Crystal & Symmetry & Case & Theory & Remark & Result \\
\hline
gallium monophosphide & No. 216 & In_Ga at the (110) APB, boundary with a lateral offset from the ideal structure, 0 charge state, energy at its bulk site set to zero & PBEsol on rescaled r2SCAN geometries (VASP) & not checked against measurements; the reference site may not be converged & site energy at 0.9 Å from the fault center with 3 P and 1 Ga neighbors 0.013 eV; site energy ΔE for 4-fold P coordination, 2.9 Å from the central plane of the planar defect -0.075 eV \\
aluminium & No. 225 & Hf_Al at the (111) intrinsic stacking fault, with respect to the same site in the bulk & r2SCAN (VASP) & not checked against measurements; the reference site may not be converged & relative energy of the site with local hexagonal stacking at a distance of 1.2 Å from the middle of the fault -0.189 eV; E$_{seg}$ (cubic stacking, 3.5 Å from the fault midplane) -0.126 eV; E$_{seg}$ (cubic stacking, 5.8 Å from the fault midplane) 0.031 eV; E$_{seg}$ (cubic stacking, 10.4 Å from the fault midplane) -0.039 eV \\
Ge & Fd-3m & Ga on Ge's site at the extrinsic stacking fault on (111), charge 0, with its carrier, as in a heavily doped crystal, relative to its site in the bulk & PBEsol on rescaled r2SCAN geometries (VASP) & not checked against measurements & E$_{seg}$ (cubic stacking, 1.2 Å from the fault midplane) -0.008 eV; relative energy of the site with local hexagonal stacking at a distance of 2.0 Å from the middle of the fault -0.008 eV \\
carborundum & No. 186 & Sn substituting for Si at the (0001) stacking fault, (4,1) in Zhdanov notation,, 4H host, Zhdanov sequence running toward the Si-terminated surface, 0 charge state, energy zero at its bulk hexagonal site & r2SCAN (VASP) & not checked against measurements & site energy ΔE in a cubic stacking environment, 0.3 Å from the centre of the planar defect towards the cation-terminated face 0.045 eV; site energy at 2.2 Å from the fault center toward the anion face (cubic stacking) 0.042 eV; relative energy of the site with local hexagonal stacking 2.8 Å from the fault midplane on the cation-face side 0.000 eV; site energy at 4.7 Å from the fault center toward the anion face (cubic stacking) 0.040 eV; site energy at 9.8 Å from the fault center toward the anion face (cubic stacking) 0.044 eV \\
elemental silicon & No. 227 & Ga_Si at the (111) extrinsic stacking fault, charge state -1, relative to its bulk site & r2SCAN (VASP) & not checked against measurements & E$_{seg}$ (cubic stacking, 1.2 Å from the fault midplane) -0.009 eV; relative energy of the site with local hexagonal stacking at a distance of 2.0 Å from the middle of the fault -0.026 eV; relative energy of the site with local hexagonal stacking at a distance of 4.3 Å from the middle of the fault -0.028 eV; E$_{seg}$ (cubic stacking, 5.1 Å from the fault midplane) -0.005 eV; E$_{seg}$ (cubic stacking, 13.8 Å from the fault midplane) 0.000 eV \\
elemental ruthenium & No. 225 & As_Ru at the (111) intrinsic stacking fault, with respect to the same site in the bulk & r2SCAN (VASP) & not checked against measurements; the reference site may not be converged & relative energy of the site with local hexagonal stacking at a distance of 1.1 Å from the middle of the fault 0.525 eV; E$_{seg}$ (cubic stacking, 3.2 Å from the fault midplane) 0.191 eV; E$_{seg}$ (cubic stacking, 5.4 Å from the fault midplane) -0.031 eV; E$_{seg}$ (cubic stacking, 9.8 Å from the fault midplane) -0.044 eV \\
indium monophosphide & No. 216 & C_In at the (111) intrinsic stacking fault, charge q = +1, vs. the same site in the bulk on the polar fault's lower-energy side & PBEsol on rescaled r2SCAN geometries (VASP) & not checked against measurements; uncertain by about 0.005 eV from the potential step across the fault & relative energy of the site with local hexagonal stacking 0.4 Å from the fault midplane on the cation-face side 0.017 eV; relative defect energy ΔE at a hexagonal (h) site 3.0 Å from the fault mid-plane towards the anion-polar face 0.090 eV; site energy ΔE in a cubic stacking environment, 3.9 Å from the centre of the planar defect towards the cation-terminated face -0.030 eV \\
gallium monoarsenide & No. 216 & S_As at the (111) intrinsic stacking fault, charge q = +1, vs. the same site in the bulk on the polar fault's lower-energy side & PBEsol on rescaled r2SCAN geometries (VASP) & not checked against measurements; uncertain by about 0.005 eV from the potential step across the fault & relative defect energy ΔE at a hexagonal (h) site 0.4 Å from the fault mid-plane towards the anion-polar face -0.020 eV; relative energy of the site with local hexagonal stacking 2.9 Å from the fault midplane on the cation-face side -0.012 eV \\
GaSb & F-43m & Ge on Ga's site at the antiphase boundary on (110), charge +1, relative to its site in the bulk & r2SCAN (VASP) & not checked against measurements & site energy at 1.0 Å from the fault center with 1 Ga and 3 Sb neighbors -0.267 eV; site energy ΔE for 4-fold Sb coordination, 3.3 Å from the central plane of the planar defect 0.011 eV; site energy ΔE for 4-fold Sb coordination, 5.4 Å from the central plane of the planar defect -0.011 eV \\
aluminium nitride & No. 216 & In_Al at the (111) intrinsic stacking fault, charge state 0, relative to its bulk site & HSE06 on r2SCAN geometries (VASP) & not checked against measurements & relative energy of the site with local hexagonal stacking 0.3 Å from the fault midplane on the cation-face side 0.149 eV; relative defect energy ΔE at a hexagonal (h) site 2.2 Å from the fault mid-plane towards the anion-polar face 0.062 eV; site energy at 4.7 Å from the fault center toward the anion face (cubic stacking) -0.004 eV \\
copper & No. 225 & foreign In atom on the (100) crystal face, referenced to substitutional In on a mid-terrace Cu site in the topmost layer, unreconstructed stepped (9 $\bar{1}$ 1) with 11.4 Å terraces and step edges parallel to [011], one In every 7.6 Å along the step direction & r2SCAN+rVV10 on rescaled PBEsol geometries & not checked against measurements & site energy of the solute embedded in the step edge in place of one copper atom -0.05 eV; relative energy of the solute on a first-layer Cu lattice site at the base of the step 0.30 eV; site energy E$_{site}$ as an adatom attached to the step edge (bulk reference for the extra host Cu atom) 0.08 eV; site energy of the solute adsorbed on the terrace, with a bulk reservoir for the extra copper atom 0.44 eV \\
aluminum monophosphide & No. 216 & Te_P at the (111) intrinsic stacking fault, charge q = +1, vs. the same site in the bulk on the polar fault's lower-energy side & r2SCAN (VASP) & not checked against measurements; uncertain by about 0.005 eV from the potential step across the fault & relative defect energy ΔE at a hexagonal (h) site 0.4 Å from the fault mid-plane towards the anion-polar face 0.030 eV; relative energy of the site with local hexagonal stacking 2.8 Å from the fault midplane on the cation-face side -0.007 eV; site energy at 3.6 Å from the fault center toward the anion face (cubic stacking) 0.062 eV; site energy ΔE in a cubic stacking environment, 5.9 Å from the centre of the planar defect towards the cation-terminated face -0.012 eV; site energy at 9.9 Å from the fault center toward the anion face (cubic stacking) 0.069 eV \\
carbon & No. 227 & Ga_C at the (111) intrinsic stacking fault, charge state -1, relative to its bulk site & PBEsol on rescaled r2SCAN geometries (VASP) & not checked against measurements & relative energy of the site with local hexagonal stacking at a distance of 0.3 Å from the middle of the fault -0.584 eV; relative energy of the site with local hexagonal stacking at a distance of 1.8 Å from the middle of the fault -0.275 eV \\
metallic silver & No. 225 & Cd_Ag at the (111) intrinsic stacking fault, with respect to the same site in the bulk & RPBE on rescaled r2SCAN geometries (VASP) & not checked against measurements & relative energy of the site with local hexagonal stacking at a distance of 1.2 Å from the middle of the fault -0.008 eV; E$_{seg}$ (cubic stacking, 3.6 Å from the fault midplane) -0.001 eV \\
boron monoarsenide & No. 216 & Al replacing B at the coherent twin interface with (111) twin plane, rotational twin, 0 charge state, energy at its bulk site set to zero & r2SCAN (VASP) & not checked against measurements & relative defect energy ΔE at a hexagonal (h) site 1.1 Å from the fault mid-plane towards the anion-polar face -0.079 eV; site energy ΔE in a cubic stacking environment, 1.7 Å from the centre of the planar defect towards the cation-terminated face -0.079 eV; site energy at 3.8 Å from the fault center toward the anion face (cubic stacking) 0.012 eV; site energy ΔE in a cubic stacking environment, 4.5 Å from the centre of the planar defect towards the cation-terminated face 0.005 eV; site energy at 6.6 Å from the fault center toward the anion face (cubic stacking) 0.000 eV \\